Simulation summary

Sr2Zn3Al (Cm) / DFT (r2SCAN) / elastic constant (C11): 62.4 GPa / elastic constant (C12): 26.2 GPa / elastic constant (C13): 21.2 GPa / elastic constant (C22): 94.3 GPa / elastic constant (C23): 27.1 GPa / elastic constant (C33): 61.6 GPa
Ir2In3 (Immm) / DFT (r2SCAN) / elastic constant (C44): 33.1 GPa / elastic constant (C55): 53.8 GPa / elastic constant (C66): 53.3 GPa
Sc8Cu2Au (C2/m) / DFT (r2SCAN) / elastic constant (C44): 50.4 GPa / elastic constant (C55): 34.8 GPa / elastic constant (C66): 29.3 GPa / elastic constant (C15): 5.1 GPa / elastic constant (C25): -1.2 GPa / elastic constant (C35): -11.1 GPa
tavorite-type LVPF / r2SCAN+U / elastic constant (C24): 15.6 GPa / elastic constant (C25): 9.6 GPa / elastic constant (C26): -13.9 GPa / elastic constant (C34): -2.6 GPa / elastic constant (C35): -5.7 GPa / elastic constant (C36): 0.3 GPa
C12H16CoN2O8 (Imm2) / r2SCAN+rVV10 / elastic constant (C44): 18.5 GPa / elastic constant (C55): 6.3 GPa / elastic constant (C66): 0.4 GPa
tristrontium tungstate (R-3) / DFT (r2SCAN) / elastic constant (C11): 169 GPa / elastic constant (C12): 70.1 GPa / elastic constant (C13): 78.2 GPa / elastic constant (C33): 139 GPa / elastic constant (C44): 32.9 GPa / elastic constant (C14): -0.5 GPa
LaYTeS (R3m) / r2SCAN+rVV10 / elastic constant (C11): 118 GPa / elastic constant (C12): 40.9 GPa / elastic constant (C13): 57.9 GPa / elastic constant (C33): 138 GPa / elastic constant (C44): 56.7 GPa / elastic constant (C14): -12.4 GPa
C10H16Cl2N4 (C2/c) / r2SCAN+rVV10 / elastic constant (C44): 4.3 GPa / elastic constant (C55): 7.2 GPa / elastic constant (C66): 7.8 GPa / elastic constant (C15): 2.8 GPa / elastic constant (C25): -1.0 GPa / elastic constant (C35): 9.7 GPa
La2PdPtSi4 (Amm2) / DFT (r2SCAN) / elastic constant (C11): 195 GPa / elastic constant (C12): 67.8 GPa / elastic constant (C13): 87.9 GPa / elastic constant (C22): 182 GPa / elastic constant (C23): 88.2 GPa / elastic constant (C33): 197 GPa
C12H8MnN10 (P-1) / r2SCAN+rVV10 / elastic constant (C45): 3.1 GPa / elastic constant (C46): -2.8 GPa / elastic constant (C56): -1.2 GPa
Ni9CuGa2 (P4/mmm) / DFT (r2SCAN) / elastic constant (C11): 267 GPa / elastic constant (C12): 172 GPa / elastic constant (C13): 171 GPa / elastic constant (C33): 270 GPa / elastic constant (C44): 126 GPa / elastic constant (C66): 128 GPa
Sc2MnGeSi (C2/m) / DFT (r2SCAN) / elastic constant (C44): 75.9 GPa / elastic constant (C55): 69.9 GPa / elastic constant (C66): 86.8 GPa / elastic constant (C15): -5.1 GPa / elastic constant (C25): -2.4 GPa / elastic constant (C35): 7.4 GPa